First-principles data

According to r2SCAN+rVV10//rev-vdW-DF2, CH3NCO* dissociation into CH3N* and CO* on Ru(10-11) (remark: not checked against measurements) has a reaction energy for separately adsorbed reactants and products of -1.32 eV.

According to rev-vdW-DF2//r2SCAN+rVV10, the reaction Ru(tmm)(CO)3 → C7H5O3Ru* + H* (by C-H scission; Ru(tmm)(CO)3 = tricarbonyl(trimethylenemethane)ruthenium) on clean Mo(110) surface (1.12 nm² cell) (remark: not checked against measurements) has a reaction energy from the separated reactants to the adsorbed products of -5.43 eV.